Computed values

According to BEEF-vdW, orthorhombic Pd3Sr2 (space group Immm) has a ΔEf of -0.65 eV atom⁻¹.
At the r2SCAN level, rhombohedral Al2Ga4InAs7 (space group R3m) shows a ΔEf of -0.48 eV atom⁻¹.
According to GAM, trigonal PtV2S2Se4 (space group P3m1) (remark: doubtful: it includes the strain energy of another functional's geometry) has a ΔEf of -0.21 eV atom⁻¹.
At the r2SCAN level, monoclinic In3TlK2Br6 (space group C2) shows a ΔEf of -1.27 eV atom⁻¹.